Computed values

We ran hybrid DFT (HSE06) on ZnCdSb2P2 (Pm, #6) (m/n superlattice, m = 2, n = 2) and found that its theoretical band gap is 0.00 eV. When Co8NiPd (Pmmm) (1 + 1 superlattice) is calculated with PBEsol+DMFT, the theoretical band gap is 0.00 eV. When Sr2AgMg (P21/m, #11) is calculated with hybrid DFT (HSE06), the theoretical band gap is 0.00 eV. When NdPt2Ge2 (I4/mmm, #139) is calculated with DFT (r2SCAN) (remark: doubtful: the cell isn't fully relaxed), the theoretical band gap is 0.00 eV. When TlRbLi2Se2 (P4mm, #99) is calculated with CAM-B3LYP, the theoretical band gap is 4.58 eV. When TaTi (Pmmm, #47) (m/n superlattice, m = 1, n = 1) is calculated with r2SCAN-L, the theoretical band gap is 0.00 eV. When Y4Ru2Zn2BC (Pmma, #51) (m/n superlattice, m = 2, n = 2) is calculated with hybrid DFT (HSE06), the theoretical band gap is 0.00 eV. We ran HSE03 on a sheet of InSb2Se (two layers, turned 180°, Sb over Se) and found that its theoretical band gap is 0.00 eV. When TiN is calculated with DFT (PBEsol), the theoretical band gap is 0.00 eV. In experiments on TiN (Fm-3m), the band gap is 0 eV (rock-salt (B1), a metal, no gap). We ran DFT (PBEsol) on InSnCu2 (P-3m1, #164) (m/n superlattice, m = 4, n = 4) and found that its theoretical band gap is 0.00 eV. We ran B3LYP on Hg2ZnCdS4 (Cm, #8) (m/n superlattice, m = 1, n = 1) and found that its theoretical band gap is 1.57 eV. We ran DFT (LDA) on tetragonal scheelite BiVO4 (I41/a) and found that its theoretical band gap is 2.16 eV. When K2BrCl (P4/mmm, #123) (m/n superlattice, m = 1, n = 1) is calculated with hybrid DFT (HSE06), the theoretical band gap is 5.94 eV. When NiAs-type ScTe is calculated with hybrid DFT (HSE06), the theoretical band gap is 0.00 eV. When BaCdBiH (P4/nmm, #129) is calculated with r2SCAN+D4 (remark: doubtful: the gap is so narrow that the bands may be crossed or inverted), the theoretical band gap is 0.13 eV. When a 2D form of GeP (parallel-stacked bilayer, P on top of P) is calculated with HISS, the theoretical band gap is 1.90 eV.